First-principles data

| compound | symmetry | method | remark | E_form [eV atom⁻¹] |
|---|---|---|---|---|
| CaSe2 | C2/c | DFT-r2SCAN | - | -1.45 |
| AgSO4 | I-4 | r2SCAN+D4 | - | -1.02 |
| NiSnSb | Pmn21 | DFT-r2SCAN | - | -0.14 |
| AlInCu2Se4 | I-4 | DFT (LDA) | doubtful: it includes the strain energy of another functional's geometry | -0.49 |
| Ca3SeO6 | R-3 | rev-vdW-DF2 | doubtful: it includes the strain energy of another functional's geometry | -2.38 |
| InAl5Y6O18 | Cm | DFT-r2SCAN | - | -3.44 |
| ScRbC2S4O2 | P-1 | DFT (LDA) | doubtful: it includes the strain energy of another functional's geometry | -1.13 |
| Ta8Si3C | P-3m1 | DFT-r2SCAN | - | -0.04 |